Calculated properties

CaSb2ZrO6 in R3 was studied in DFT-PBEsol, where its polycrystalline shear modulus in the Voigt-Reuss-Hill approximation equals 22.97 GPa, its aggregate Young's modulus Y (VRH) equals 55.86 GPa, its elastic constant C11 equals 99.73 GPa, its elastic constant C12 equals 49.04 GPa and its elastic constant C13 equals 3.04 GPa.

cubic MgHf3N in Pm-3m, no. 221 was studied in PET-OMAD-S (machine-learned potential), where its polycrystalline shear modulus in the Voigt-Reuss-Hill approximation equals 64.29 GPa, its aggregate Young's modulus Y (VRH) equals 166.1 GPa, its elastic constant C11 equals 222.0 GPa, its elastic constant C12 equals 88.70 GPa, its elastic constant C44 equals 62.76 GPa and its Poisson's ratio (Hill) equals 0.292.

trigonal Sc2AgGa3 in P3m1, no. 156 was studied in MACE-MPA-0 (machine-learned potential), where its polycrystalline shear modulus in the Voigt-Reuss-Hill approximation equals 44.70 GPa, its aggregate Young's modulus Y (VRH) equals 111.4 GPa, its elastic constant C11 equals 146.2 GPa, its elastic constant C12 equals 55.27 GPa, its elastic constant C13 equals 45.61 GPa and its elastic constant C33 equals 92.85 GPa.

PbSn5Te6 in C2/m was studied in PET-MAD-S 1.6 (machine-learned potential), where its polycrystalline shear modulus in the Voigt-Reuss-Hill approximation equals 20.49 GPa, its aggregate Young's modulus Y (VRH) equals 52.09 GPa, its Poisson's ratio (Hill) equals 0.271, its longitudinal sound velocity v_l (polycrystalline) equals 3.153 km/s, its polycrystalline transverse sound velocity equals 1.767 km/s and its Θ_D (elastic) equals 182.5 K.

orthorhombic BaScAuTe3 in Cmcm, no. 63 was studied in DFT-PBEsol, where its polycrystalline shear modulus in the Voigt-Reuss-Hill approximation equals 20.03 GPa, its aggregate Young's modulus Y (VRH) equals 52.14 GPa, its Poisson's ratio (Hill) equals 0.302, its longitudinal sound velocity v_l (polycrystalline) equals 3.119 km/s and its polycrystalline transverse sound velocity equals 1.662 km/s.

Within PET-MAD-S 1.6 (machine-learned potential), hexagonal Al3PAs2 in P63mc, no. 186 is found to have a polycrystalline shear modulus in the Voigt-Reuss-Hill approximation of 42.62 GPa, an aggregate Young's modulus Y (VRH) of 106.9 GPa, an elastic constant C11 of 135.7 GPa, an elastic constant C12 of 49.15 GPa, an elastic constant C13 of 31.66 GPa and an elastic constant C33 of 156.9 GPa.

Within PET-OMat-S (machine-learned potential), monoclinic Ba3SrHf2S8 in C2, no. 5 is found to have a polycrystalline shear modulus in the Voigt-Reuss-Hill approximation of 10.87 GPa, an aggregate Young's modulus Y (VRH) of 28.86 GPa, a Poisson's ratio (Hill) of 0.328, a longitudinal sound velocity v_l (polycrystalline) of 3.159 km/s, a polycrystalline transverse sound velocity of 1.599 km/s and a Θ_D (elastic) of 169.8 K.

rhombohedral Cd3BeS2Te2 in R3m, no. 160 was studied in DFT-PBEsol, where its polycrystalline shear modulus in the Voigt-Reuss-Hill approximation equals 18.14 GPa, its aggregate Young's modulus Y (VRH) equals 48.88 GPa, its elastic constant C11 equals 79.23 GPa, its elastic constant C12 equals 38.01 GPa, its elastic constant C13 equals 36.81 GPa and its elastic constant C33 equals 100.7 GPa.

Nb4VC2N3 in P-6m2 was studied in MACE-MPA-0 (machine-learned potential), where its polycrystalline shear modulus in the Voigt-Reuss-Hill approximation equals 139.7 GPa, its aggregate Young's modulus Y (VRH) equals 370.7 GPa, its elastic constant C11 equals 563.0 GPa, its elastic constant C12 equals 245.7 GPa, its elastic constant C13 equals 232.8 GPa and its elastic constant C33 equals 664.7 GPa.

tetragonal Na2HgSiS4 in I-42m, no. 121 was studied in MACE-MPA-0 (machine-learned potential), where its polycrystalline shear modulus in the Voigt-Reuss-Hill approximation equals 8.45 GPa, its aggregate Young's modulus Y (VRH) equals 23.51 GPa, its elastic constant C11 equals 46.16 GPa, its elastic constant C12 equals 37.17 GPa, its elastic constant C13 equals 26.56 GPa and its elastic constant C33 equals 52.05 GPa.

Within SevenNet-l3i5 (machine-learned potential), ScTaGa in P4/nmm is found to have a polycrystalline shear modulus in the Voigt-Reuss-Hill approximation of 14.08 GPa, an aggregate Young's modulus Y (VRH) of 39.70 GPa, an elastic constant C11 of 81.18 GPa, an elastic constant C12 of 75.50 GPa, an elastic constant C13 of 47.87 GPa and an elastic constant C33 of 171.2 GPa.

Within SevenNet-0 (machine-learned potential), monoclinic Al3GaS4Se2 in Cm, no. 8 is found to have a polycrystalline shear modulus in the Voigt-Reuss-Hill approximation of 15.91 GPa, an aggregate Young's modulus Y (VRH) of 39.64 GPa, a Poisson's ratio (Hill) of 0.245, a longitudinal sound velocity v_l (polycrystalline) of 4.095 km/s, a polycrystalline transverse sound velocity of 2.378 km/s and a Θ_D (elastic) of 265.9 K.

Within SevenNet-l3i5+D3(BJ) (machine-learned potential), ScSbO4 in P2/c is found to have a polycrystalline shear modulus in the Voigt-Reuss-Hill approximation of 76.28 GPa, an aggregate Young's modulus Y (VRH) of 197.8 GPa, a Poisson's ratio (Hill) of 0.297, a longitudinal sound velocity v_l (polycrystalline) of 6.983 km/s, a polycrystalline transverse sound velocity of 3.754 km/s and a Θ_D (elastic) of 548.2 K.

Within MACE-MPA-0 (machine-learned potential), rhombohedral ScTiP2 in R-3m, no. 166 is found to have a polycrystalline shear modulus in the Voigt-Reuss-Hill approximation of 94.66 GPa, an aggregate Young's modulus Y (VRH) of 225.8 GPa, an elastic constant C11 of 230.5 GPa, an elastic constant C12 of 46.09 GPa, an elastic constant C13 of 78.93 GPa and an elastic constant C33 of 235.9 GPa.

Within MACE-MPA-0+D3(BJ) (machine-learned potential), monoclinic MgSiPSb in Cc, no. 9 is found to have a polycrystalline shear modulus in the Voigt-Reuss-Hill approximation of 20.66 GPa, an aggregate Young's modulus Y (VRH) of 56.39 GPa, a maximum zone-centre vibrational frequency of the computational cell of 451.7 cm-1, a Poisson's ratio (Hill) of 0.365, a longitudinal sound velocity v_l (polycrystalline) of 5.270 km/s and a polycrystalline transverse sound velocity of 2.431 km/s.

tetragonal TiRuCoP2 in I-4m2, no. 119 was studied in PET-OMat-S (machine-learned potential), where its polycrystalline shear modulus in the Voigt-Reuss-Hill approximation equals 32.87 GPa, its aggregate Young's modulus Y (VRH) equals 93.24 GPa, its elastic constant C11 equals 281.5 GPa, its elastic constant C12 equals 133.3 GPa, its elastic constant C13 equals 138.8 GPa and its elastic constant C33 equals 329.6 GPa.

Cu2HgSnSTe3 in Cm was studied in PET-OMat-S (machine-learned potential), where its polycrystalline shear modulus in the Voigt-Reuss-Hill approximation equals 18.41 GPa, its aggregate Young's modulus Y (VRH) equals 48.80 GPa, its Poisson's ratio (Hill) equals 0.325, its longitudinal sound velocity v_l (polycrystalline) equals 3.371 km/s, its polycrystalline transverse sound velocity equals 1.716 km/s and its Θ_D (elastic) equals 187.2 K.

Within MACE-MPA-0 (machine-learned potential), trigonal SnSbAsO6 in P312, no. 149 is found to have a polycrystalline shear modulus in the Voigt-Reuss-Hill approximation of 41.04 GPa, an aggregate Young's modulus Y (VRH) of 109.2 GPa, an elastic constant C11 of 227.1 GPa, an elastic constant C12 of 114.3 GPa, an elastic constant C13 of 59.30 GPa and an elastic constant C33 of 120.5 GPa.

Within PET-MAD-S 1.6 (machine-learned potential), monoclinic Cd3HgZn2Te6 in Cm, no. 8 is found to have a polycrystalline shear modulus in the Voigt-Reuss-Hill approximation of 15.84 GPa, an aggregate Young's modulus Y (VRH) of 42.05 GPa, a Poisson's ratio (Hill) of 0.328, a longitudinal sound velocity v_l (polycrystalline) of 3.199 km/s, a polycrystalline transverse sound velocity of 1.619 km/s and a Θ_D (elastic) of 168.7 K.

monoclinic W5Ru3 in Pm, no. 6 was studied in MACE-MPA-0 (machine-learned potential), where its polycrystalline shear modulus in the Voigt-Reuss-Hill approximation equals 72.91 GPa, its aggregate Young's modulus Y (VRH) equals 200.6 GPa, its Poisson's ratio (Hill) equals 0.376, its longitudinal sound velocity v_l (polycrystalline) equals 4.691 km/s, its polycrystalline transverse sound velocity equals 2.094 km/s and its Θ_D (elastic) equals 283.6 K.

Within PET-OMAD-S (machine-learned potential), hexagonal NbV2B6 in P6/mmm, no. 191 is found to have a polycrystalline shear modulus in the Voigt-Reuss-Hill approximation of 197.8 GPa, an aggregate Young's modulus Y (VRH) of 471.1 GPa, an elastic constant C11 of 565.9 GPa, an elastic constant C12 of 93.06 GPa, an elastic constant C13 of 161.8 GPa and an elastic constant C33 of 352.2 GPa.

rhombohedral Pb4SSe2Te in R3m, no. 160 was studied in DFT-PBEsol, where its polycrystalline shear modulus in the Voigt-Reuss-Hill approximation equals 29.74 GPa, its aggregate Young's modulus Y (VRH) equals 75.11 GPa, its elastic constant C11 equals 90.86 GPa, its elastic constant C12 equals 27.02 GPa and its elastic constant C13 equals 41.14 GPa.

Within DFT-PBEsol, delafossite silver indium oxide is found to have a polycrystalline shear modulus in the Voigt-Reuss-Hill approximation of 31.48 GPa, an aggregate Young's modulus Y (VRH) of 87.06 GPa, an elastic constant C11 of 170.9 GPa, an elastic constant C12 of 73.22 GPa, an elastic constant C13 of 90.64 GPa and an elastic constant C33 of 317.3 GPa.

Ta2W2Ag in I4/mmm was studied in MACE-MPA-0 (machine-learned potential) (remark: doubtful: it relaxed to a cell whose proportions differ from the given one's by over 8%), where its polycrystalline shear modulus in the Voigt-Reuss-Hill approximation equals 64.59 GPa, its aggregate Young's modulus Y (VRH) equals 174.0 GPa, its elastic constant C11 equals 302.3 GPa, its elastic constant C12 equals 143.6 GPa, its elastic constant C13 equals 158.4 GPa and its elastic constant C33 equals 207.1 GPa.